DFT results

CuPd3(0001) surface (space group P63/mmc), 6.7 Å thin film | HSE (remark: doubtful: the k-mesh, or the interpolation on it, may be too coarse) | work function 5.15 eV
TaZrHf2S8 (space group P2/m), niobium substitutional on hafnium (site 1 of 2), on 1 of 4 sublattice sites | OFR2 | density of states within about 0.4 eV of the Fermi level 0.376 states/eV per atom
ordered W0.25Mo0.75P1.5As0.5 (space group Cm), tellurium substitutional on phosphorus (site 2 of 6), on 1 of 18 sublattice sites | optB88-vdW | density of states within about 0.4 eV of the Fermi level 0.212 states/eV per atom
ordered Zr0.25Ti0.75Te2 (space group R-3m) | DFT-LDA (remark: doubtful: it includes the strain energy of another functional's geometry) | formation energy -0.71 eV per atom
Pd3Ag5 (space group C2/m) | r²SCAN | density of states within about 0.4 eV of the Fermi level 0.353 states/eV per atom | energy of mixing from Ag and Pd in the P63/mmc structure -75.54 meV/atom
tetragonal SrTiO3 (space group I4/mcm), C substituting for O (4-fold site), 1 in 24 | r²SCAN | net spin moment of the cell 2 μB | largest spin moment on one atom 1.078 μB
Ag3Te (space group Pm-3m), (111) surface, 9.8 Å film | GGA-PBEsol | surface energy 0.54 J/m²
Mo3TiSe3Te5 (space group P1), antimony substitutional on selenium (next to 1 Mo and 2 Ti), on 1 of 6 sublattice sites | r²SCAN (remark: doubtful: it includes the strain energy of another functional's geometry) | substitution energy 2.26 eV
K2SnZrSe4 (space group P2/m), neutral Se interstitial, 32-atom cell | SOGGA11-X | computed widest gap near the Fermi level 2.158 eV | computed gap between filled and empty levels 2.158 eV | net spin moment of the cell 0.000 μB | largest spin moment on one atom 0.000 μB
ordered Sn0.8Ge0.2S0.8Se1.2 (space group Cm), ultrathin sheet, 2 ML | HISS | ionization energy 6.87 eV
ordered SrNi2Mg0.5Zn2.5 (space group Cmmm) | GGA-PBEsol | longitudinal speed of sound in a polycrystal 4.619 km/s | transverse speed of sound in a polycrystal 2.497 km/s | elastic Debye temperature 325.2 K
TaW3Se8 (space group Imm2), Br substituting for Se (site 4 of 4), 1 in 16 | r2SCAN+D3(BJ) | lattice constant a 3.334 Å | lattice constant b 26.01 Å | lattice constant c 5.773 Å | mean distance from the doped site to its 3 nearest neighbours 2.612 Å | change in volume per atom 0.064 %
AgScCaSrTe4 (space group P2/m) | PET-OMAD-S (machine-learned potential) | formation energy -1.16 eV per atom
InAgTe2 (space group P3m1) | r²SCAN | density of states within about 0.2 eV of the Fermi level 0.120 states/eV per atom
CdSiAsP (space group I212121), neutral P vacancy, 32-atom cell, from the pure elements | GGA-PBEsol | formation energy 2.55 eV
La5Ru2Ga (space group Fmmm), Lu substituting for La (site 1 of 3), 1 in 20 | PET-OMat-S (machine-learned potential) | substitution energy -0.24 eV
MnPt2Zn8 (space group Immm), (010) surface, 3.5 Å film | GGA-PBEsol (remark: not the ground state) | density of states within about 0.2 eV of the Fermi level 0.521 states/eV per atom | largest spin moment on one atom 4.005 μB
Y2BaO4 (space group Fd-3m), neutral oxygen vacancy, 28-site supercell, all Δμ = 0 relative to the elemental phases | r2SCAN+D3(BJ) | formation energy 6.77 eV
PtSrBa(11-20) surface (space group P3m1), 6.6 Å thin film | GGA-PBEsol | density of states within about 0.2 eV of the Fermi level 0.433 states/eV per atom
In3Hf5(110) surface (space group P4/mmm), 4.3 Å thin film | GGA-PBEsol | surface energy 1.61 J/m²
Sn2TaZrSe8 (space group P2/m), neutral tin vacancy, 36-site supercell, all Δμ = 0 relative to the elemental phases | PET-OMAD-S (machine-learned potential) (remark: doubtful: it includes the strain energy of another functional's geometry) | formation energy 2.79 eV
BiLiCs2 (space group Cmcm), tin substitutional on bismuth, on 1 of 8 sublattice sites | r²SCAN | substitution energy 1.57 eV
Mg5Zn3O8 (space group F222), neutral F interstitial, 32-atom cell | r²SCAN | net spin moment of the cell 1 μB | largest spin moment on one atom 0.676 μB
Ag3CsBr6 (space group P1), neutral silver vacancy (6-fold site), 30-atom supercell | r2SCAN+D3(BJ)-ATM (remark: doubtful: the moment doesn't fit the electron count, so bands are partly filled on this k-mesh) | net spin moment of the cell 0.719 μB | largest spin moment on one atom 0.107 μB